DFT results

Calculations on PtIn<sub>2</sub> intermetallic (Fm-3m) with SCAN yield a formation energy from the elements of -0.69 eV atom⁻¹.
With r2SCAN+rVV10, we obtain for Pb5Se3Te2 (Immm) (remark: doubtful: it includes the strain energy of another functional's geometry) a formation energy from the elements of -0.60 eV atom⁻¹.
With LDA, we obtain for RuNiCuAl<sub>3</sub> intermetallic (P4mm) a formation energy from the elements of -0.57 eV atom⁻¹.
With vdW-DF3-opt2, we obtain for ZrHfSn intermetallic (P4/nmm) (remark: doubtful: it includes the strain energy of another functional's geometry) a formation energy from the elements of -0.42 eV atom⁻¹.
Calculations on Zr<sub>2</sub>RuZn<sub>2</sub> intermetallic (I4/mmm) with r²SCAN yield a formation energy from the elements of -0.34 eV atom⁻¹.
With r²SCAN, we obtain for SnSi<sub>11</sub> (tin silicide) (P3m1) a formation energy from the elements of 0.08 eV atom⁻¹.
Calculations on TaNS (R-3m) with rev-vdW-DF2 yield a formation energy from the elements of -1.20 eV atom⁻¹.
Calculations on B<sub>3</sub>PAsSb (Cm) with optPBE-vdW yield a formation energy from the elements of 0.04 eV atom⁻¹.
With LDA, we obtain for Ta2Os (P-3m1) a formation energy from the elements of -0.30 eV atom⁻¹.
With MS1, we obtain for HfMo<sub>2</sub>Si<sub>6</sub> (hafnium molybdenum silicide) (C222) a formation energy from the elements of -0.30 eV atom⁻¹.
With LDA, we obtain for SnHfO<sub>3</sub> (tin hafnium oxide) (R-3c) a formation energy from the elements of -2.87 eV atom⁻¹.
Calculations on WAg<sub>8</sub> intermetallic (I4/mmm) with PBEsol yield a formation energy from the elements of 0.31 eV atom⁻¹.
With r2SCAN+SOC, we obtain for SrAuPtSi<sub>2</sub> (strontium gold platinum silicide) (I-4m2) a formation energy from the elements of -0.69 eV atom⁻¹.
With r²SCAN, we obtain for CdSc<sub>2</sub>SeTe<sub>3</sub> (P1) a formation energy from the elements of -1.08 eV atom⁻¹.
Calculations on Zr3B4 (Immm) with RPA@PBEsol (remark: doubtful: it includes the strain energy of another functional's geometry) yield a formation energy from the elements of -0.88 eV atom⁻¹.
With HSE06, we obtain for Sn2Ge4SiC (Fmm2) a formation energy from the elements of 0.34 eV atom⁻¹.
Calculations on In<sub>3</sub>Ga<sub>2</sub>Al<sub>2</sub>As<sub>7</sub> (indium gallium aluminum arsenide) (I-4m2) with LDA (remark: doubtful: it includes the strain energy of another functional's geometry) yield a formation energy from the elements of -0.29 eV atom⁻¹.
With PBEsol, we obtain for Pd<sub>3</sub>Ni<sub>3</sub>GeSi<sub>2</sub> (P-6) a formation energy from the elements of -0.63 eV atom⁻¹.
Calculations on CuPdAs (copper palladium arsenide) (F-43m) with HSE06 yield a formation energy from the elements of -0.20 eV atom⁻¹.
With SCAN+rVV10, we obtain for TaIrNi intermetallic (P6<sub>3</sub>/mmc) a formation energy from the elements of -0.56 eV atom⁻¹.
With r²SCAN, we obtain for AgCd<sub>2</sub>InSe<sub>4</sub> (silver cadmium indium selenide) (I-42m) a formation energy from the elements of -0.65 eV atom⁻¹.
Calculations on MgMn<sub>2</sub>Hg<sub>2</sub>Te<sub>5</sub> (magnesium manganese mercury telluride) (Imm2) with PBEsol (remark: not the ground state) yield a formation energy from the elements of -0.17 eV atom⁻¹.
Calculations on CuAg<sub>3</sub> intermetallic (Pm-3m) with WC yield a formation energy from the elements of 0.08 eV atom⁻¹.
With r²SCAN, we obtain for AgFeSb (silver iron antimonide) (P4/nmm) a formation energy from the elements of 0.15 eV atom⁻¹.